Ge on Si's site near the interface of SiO2 on Si0.5Ge0.5(001) strained to Si, d = 3.0 Å from interface 1 into a-SiO2, local coordination 4 × O
functional: DFT (r2SCAN)
remark: one site in one model; shallow levels aren't counted
lowest-energy charge state over the entire Si0.5Ge0.5 bandgap: 0.00 e